Calculated properties

Q: What does PBEsol give for a 3-atom Co cluster on bare RuO2(110) (unreacted with the surface) (remark: the same calculation in r2SCAN+rVV10 missed its lab check; rests on an intact structure that is metastable against reacting with the surface; the slab's magnetism may be an artefact)?
A: The energy of the heaped or upright form less the flat-lying form is 1.00 eV.

Q: What does r²SCAN+rVV10 give for a supported Au_4 cluster on bare GaN(10-10) (no chemical reaction with the support) (remark: this method missed its lab check; a larger cell may hold a lower, longer shape)?
A: The energy of the heaped or upright form less the flat-lying form is 0.03 eV.